## In2Ti5N3 [R-3m], (0001) surface
RPBE results
adsorption energy of whole N2 in RPBE: -1.99 eV

## YbIrSb(210) surface [Pnma]
RPBE results
adsorption energy of whole N2 in RPBE: -0.34 eV

## Ho2Ni2Al [Immm], (112) surface
RPBE results
adsorption energy of whole N2 in RPBE: -0.61 eV

## Y₂NiGaGe₅(113) surface [Amm2]
RPBE results
adsorption energy of whole N2 in RPBE: -0.43 eV

## SrZnAl(001) surface [C2/m]
RPBE results
adsorption energy of whole N2 in RPBE: -0.13 eV

## Sc2Zn3Si [Pmc21], (011) surface
RPBE results
adsorption energy of whole N2 in RPBE: -0.45 eV

## Sc₅PSe₄(001) surface [I4/m]
RPBE results
adsorption energy of whole N2 in RPBE: -0.19 eV

## Hf₄CuSi₄(112̄) surface [C2/m]
RPBE results
adsorption energy of whole N2 in RPBE: -0.37 eV

## HfTi₄N₄(312̄) surface [C2/m]
RPBE results
adsorption energy of whole N2 in RPBE: -1.48 eV

## LuNiP [P63/mmc], (10-14) surface
RPBE results
adsorption energy of whole N2 in RPBE: -0.63 eV

## La₄GeSe₃(100) surface [I4/mmm]
RPBE results
adsorption energy of whole N2 in RPBE: -0.17 eV

## bcc iron(100) surface
RPBE results
adsorption energy of whole N2 in RPBE: -0.18 eV

## La₄Ir₂Te(0001) surface [R3̄m]
RPBE results
adsorption energy of whole N2 in RPBE: -0.08 eV

## Ir₃Si(101) surface [I4/mcm]
RPBE results
adsorption energy of whole N2 in RPBE: -0.64 eV

## Mn₁₁Sn₈(001) surface [Pnma]
RPBE results
adsorption energy of whole N2 in RPBE: -0.26 eV

## La2AlGe2 [C2/c], (20-1) surface
RPBE results
adsorption energy of whole N2 in RPBE: -0.41 eV

## Hf4GaSi [P4/mcc], (211) surface
RPBE results
adsorption energy of whole N2 in RPBE: -3.19 eV